## amorphous InGaZnO4 with a low mass density of 4.75 g cm⁻³, O atom (bonded to 2 In and 1 Zn; 2.53 Å from the defect) at an O vacancy holding two H (charge 0; as two H on metals; the missing O was bonded to 2 In, 1 Ga and 1 Zn; nearest metals Zn at 2.0 Å, Ga at 2.4 Å, In at 2.5 Å, In at 2.5 Å and Ga at 3.3 Å)
DFT-r2SCAN results
remark: not checked against measurements; a learned potential made the glass; with the core hole its sign may differ
O 1s XPS binding energy shift (initial-state approximation) referenced to the mean of all O sites in the defect-free film: -0.14 eV
initial-state contribution to the O 1s binding energy shift, referenced to the same atom with no defect present: -0.11 eV

## dimer-reconstructed clean (100) surface of germanium, p(2×2) with buckled dimers, removal of one surface atom as Ge(g), 1.28 nm² slab cell
rev-vdW-DF2//r2SCAN+rVV10 results
remark: not checked against measurements; an upper bound
energy cost of removal at the easiest site found, with any ligands abstracted from the surface: 4.58 eV